DFT results

| crystal | space group | system | theory | remark | result | observed |
|---|---|---|---|---|---|---|
| fluorite-type SiO2 | Fm-3m | - | WC | doubtful: it includes the strain energy of another functional's geometry | energy relative to the P1 structure 1141 meV/atom | - |
| NaScF4 | R-3m, rhombohedral | +1.6% strain applied along the [0001] axis | DFT-PBEsol | doubtful | hole mass (harmonic mean over directions) 2.658 m_e | - |
| Al2Cu3Pt3 | R-3m, rhombohedral | - | DFT-PBEsol | - | density of states within about 0.2 eV of the Fermi level 0.301 states/eV per atom | - |
| HfN (hafnium(III) nitride) | P6_3/mmc, hexagonal | - | MACE-MPA-0 (machine-learned potential) | - | energy of formation -1.44 eV/atom | HfN (B1, Fm-3m): formation enthalpy -88.2 kcal/mol (298 K) |
| chloromagnesite (anhydrous magnesium chloride) | - | - | PBE+D3(BJ) | - | static permittivity 5.4 | - |
| cubic fluorite tin(IV) oxide | - | - | RPBE | doubtful | density of states within about 0.2 eV of the Fermi level 0.019 states/eV per atom | - |
| GeSSe | - | two-dimensional structure | DFT-PBEsol | - | work function 5.66 eV | - |
| SnWO5 | Pm | - | DFT-PBE | - | energy of formation -1.81 eV/atom | - |
| MgGeN2 | R3m | -1% biaxial strain in the (0001) plane | LAK | - | energy relative to the unstrained cell 2.919 meV/atom; mean in-plane stress, positive in tension -3.747 GPa | - |
| NiPd2RuGe2 | P-4m2, tetragonal | - | MACE-MPA-0 (machine-learned potential) | - | energy of formation -0.34 eV/atom | - |
| TiHf2Sr3O9 | P-3m1, trigonal | - | DFT-PBEsol | - | mean electron mass 0.64 m_e | - |
| CuSrBaO3 | Imm2, orthorhombic | - | DFT (LDA) | - | lattice constant a 3.609 Å; lattice constant b 3.978 Å; lattice constant c 12.60 Å; density 6.176 g/cm³; mean distance to the nearest neighbour 2.127 Å | - |